Computed values

Q: What does DD-RSH-CAM give for bismuth at the beryllium position in bromellite (beryllium monoxide) (remark: spin-orbit coupling matters here, and is left out; the host's gap may be too wide)?
A: The transition level ε(2+/3+) measured from the VBM is 2.67 eV, the transition level ε(2+/3+) measured down from the CBM is 8.99 eV, the transition level ε(+/2+) measured from the VBM is 3.39 eV, the transition level ε(+/2+) measured down from the CBM is 8.27 eV, the transition level ε(0/+) measured from the VBM is 7.60 eV and the transition level ε(0/+) measured down from the CBM is 4.07 eV.

Task: estimate the HISS result for fluorine at the oxygen position adjacent to carbon at the oxygen position in alpha-quartz silicon(IV) oxide (P3_221, trigonal) (M_tot = 1 μ_B at q = +2, M_tot = 0 μ_B at q = +1, metastable state at q = +1) (remark: one charge is never the lowest (negative U); a lower electronic state was found; the pair isn't bound at some charges; such values missed their lab check).
Answer: lattice relaxation energy in charge state +2, starting from the relaxed structure of charge state +1 2.42 eV and lattice relaxation energy in charge state +1, starting from the relaxed structure of charge state +2 2.44 eV

Q: What does DD-PBE0 on HSE06 geometries give for mercury at the aluminum position in α-aluminum(III) oxide (R-3c, rhombohedral) (charge 0, spin 1/2, about C1 symmetry, nucleus: Al with 6 O at 1.84 to 1.97 Å, 1.89 Å from the atom with the most spin)?
A: The ²⁷Al CQ is -3.07 MHz and the site spin magnetisation (Voronoi-cell integration) is -0.003 electrons.

Task: estimate the rev-vdW-DF2 result for the reaction Ru(acac)2(CO)2* → Ru(CH3C(O)CC(CH3)O)(acac)(CO)2* + H* on Al-terminated RuAl(100) precovered with 11.2 H per nm² (1.61 nm² cell, acac: acetylacetonate) (remark: the barrier may be far too high, as the path may not begin at the reactant's lowest pose).
Answer: d(C–H) at the transition state for the bond being cleaved 1.54 angstrom, magnitude of the imaginary frequency at the transition state in the rigid-slab approximation 1200 cm-1, q_Bader(ads) at the TS -2.58 e and zero-point energy correction to the forward activation energy -0.16 eV